Simulation summary

According to RPBE on r²SCAN geometries, W interstitial in a-TiN (initial guess: largest voids, structure relaxed, mean across sites) (remark: the same calculation in r2SCAN missed its lab check; a learned potential made the glass; the glass settled further at some sites; single hops understate the barrier to diffusion) has a barrier of the easiest single hop of 2.02 eV and a solution energy at the easiest hop's saddle (against bulk W) of 3.58 eV.

According to DFT-HSE06, interstitial Cr in HfZrO4 (Pc) (an ordered alloy, in the lowest form on its migration path) (remark: a rival form or path lies close; the supercell may bias an open shell's anisotropy; not checked against measurements) has a lowest principal value of the elastic dipole (positive if it expands the crystal) (charge 0) of 12.7 eV, a middle principal value of the elastic dipole (positive if it expands the crystal) (charge 0) of 14.9 eV and a highest principal value of the elastic dipole (positive if it expands the crystal) (charge 0) of 16.9 eV.

According to r²SCAN+rVV10, bis(tert-butylimido)bis(dimethylamido)molybdenum adsorbed on a full inhibitor layer of acetic acid (bound by AcOH → C2H3O2* + ½ H2; 5.6 per nm²), less one molecule per cell, on pristine (100) surface of TiN (1.78 nm² surface unit cell) has a shortest distance from the molecule's H to the surface's Ti of 2.49 Å, a height of the precursor's Mo above the undisturbed layer's top heavy atom of 1.9 Å and a net Bader charge of the adsorbed molecule of 0.02 e.

According to B2GP-PLYP-D3(BJ)//ωB97X-D3(BJ), cleavage of the TeO₂Cl–Cl bond in gas-phase TeO₂Cl₂ (remark: not checked against measurements) has a bond dissociation energy at 0 K of 2.31 eV.

At the r²SCAN+rVV10 level, the removal of one surface atom as H2O(g) on hydroxylated rutile SnO2(110), with 4.7 terminal OH and 4.7 bridging OH per nm², after adsorbing 0.8 HCl per nm² (surface unit cell of 1.29 nm²) (remark: not checked against measurements; an upper bound; sensitive to the slab's thickness) shows a removal energy (at the easiest site found, with any ligands taken from the surface) of 0.67 eV.

At the transition-state theory on rev-vdW-DF2//r²SCAN+rVV10 level, the reaction C4H12NSi* + H2 → C4H13NSi + H* at a full inhibitor layer of bis(dimethylamino)dimethylsilane (bound by SiMe2(NMe2)2 + H* → SiC4H12N* + C2H7N; 3.1 per nm²) on amorphous Ta₂O₅ surface with an OH density of 4.7 nm⁻² (in-plane cell area 1.27 nm², pressure of the gas 10 Pa) (remark: r2SCAN+rVV10 missed its lab check on layers' densities and losses; from a constrained structure, not a true saddle; one patch of a glass that a learned potential made; the loss may only thin the layer; the slab has a lower form; with estimated vibrations) shows a log10 of the net rate per site in s⁻¹, ignoring competing reactions (150 °C) of -26.0, a log10 of the net rate per site in s⁻¹, ignoring competing reactions (250 °C) of -20.3, a log10 of the net rate per site in s⁻¹, ignoring competing reactions (350 °C) of -16.4 and a log10 of the net rate per site in s⁻¹, ignoring competing reactions (450 °C) of -13.5.

According to RPBE, the Si-substituted Σ5 (310)[001] STGB (Ni site) of CsCl-type NiAl (number of solute atoms per unit GB area = 1.29 nm⁻²) (remark: not checked against measurements) has a segregation energy from the same sort of site in bulk NiAl (negative if bound) (most stable site) of -1.38 eV.

At the DFT-r2SCAN level, Hᵢ in rutile germanium dioxide (charge +1, Cs symmetry, local vibrational mode: the highest of 4, mainly a stretch of O-H) (remark: rough, as the stretch pulls hard on its neighbours) shows a harmonic wavenumber of 3291 cm-1, a harmonic wavenumber (D in place of the defect's H) of 2397 cm-1 and a harmonic wavenumber (¹⁸O in place of ¹⁶O at an O 0.99 Å from the defect's H) of 3281 cm-1.